Q: What does HSEsol give for HgIn4Se3 (space group Pmn21)?
A: The net moment is 0.0 μB per atom.

Q: What does r2SCANh give for orthorhombic CaTiO3 (space group Pnma)?
A: The net moment is 0.0 μB per atom.